First-principles data

When Ru2ZrSb in I4/mmm is calculated with r2SCAN, the formation energy is -0.5 eV/atom.
In the lab, CrB (Cmcm) shows a formation enthalpy of -75.4 kJ/mol (orthorhombic). When CrB in Cmcm is calculated with PBE, the formation energy is -0.5 eV/atom.